{"compound": "As₄Ga₃In₃P₂", "space_group": "#156", "method": "r2SCAN", "a-axis length [Å]": 4.102, "unit cell dimension c [Å]": 20.33, "density [g/cm^3]": 5.129, "average nearest-neighbour interatomic distance [Å]": 2.480, "shortest Ga–neighbor distance in the first coordination shell [Å]": 2.369, "longest Ga–X distance (X = first-shell neighbor) [Å]": 2.499}
{"compound": "CrMoP2", "space_group": "P-6m2", "system": "P-6m2 order with 12% unlike pairs", "method": "r2SCAN", "a-axis length [Å]": 3.166, "unit cell dimension c [Å]": 12.29, "density [g/cm^3]": 6.531, "average nearest-neighbour interatomic distance [Å]": 2.369}
{"compound": "La2CoPt3Ge4", "space_group": "P-4m2", "system": "no spin", "method": "PBEsol", "a-axis length [Å]": 4.279, "unit cell dimension c [Å]": 10.12, "density [g/cm^3]": 10.87, "average nearest-neighbour interatomic distance [Å]": 2.643}
{"compound": "intermetallic NiRh₃Co₄", "space_group": "#99", "system": "-1.5% uniaxial strain along [110]", "method": "PBEsol", "a-axis length [Å]": 2.578, "unit cell dimension c [Å]": 13.99, "density [g/cm^3]": 10.77, "average nearest-neighbour interatomic distance [Å]": 2.486, "shortest Ni–neighbor distance in the first coordination shell [Å]": 2.555, "longest Ni–X distance (X = first-shell neighbor) [Å]": 2.581}
{"compound": "BaBiCl₅ILi", "space_group": "#1", "method": "r2SCAN", "a-axis length [Å]": 6.725, "b-axis length [Å]": 6.842, "unit cell dimension c [Å]": 7.003, "density [g/cm^3]": 3.839, "average nearest-neighbour interatomic distance [Å]": 2.661}
{"compound": "titanium zirconium molybdenum selenide Ti₂ZrMoSe₈", "space_group": "#12", "method": "r2SCAN+rVV10", "a-axis length [Å]": 12.31, "b-axis length [Å]": 7.161, "unit cell dimension c [Å]": 6.201, "density [g/cm^3]": 5.557, "average nearest-neighbour interatomic distance [Å]": 2.568, "conventional unit cell angle β [degrees]": 90.23}
{"compound": "intermetallic Sc₄RuNi", "space_group": "#97", "system": "at 4 GPa", "method": "r2SCAN", "a-axis length [Å]": 6.311, "unit cell dimension c [Å]": 5.603, "density [g/cm^3]": 5.053, "average nearest-neighbour interatomic distance [Å]": 2.719, "⟨dNN⟩ (Ni site, 10-fold coordination) [Å]": 2.735}
{"compound": "As₄Ga₅N", "space_group": "#44", "method": "r2SCAN", "a-axis length [Å]": 3.854, "b-axis length [Å]": 19.38, "unit cell dimension c [Å]": 5.379, "density [g/cm^3]": 5.476, "average nearest-neighbour interatomic distance [Å]": 2.261}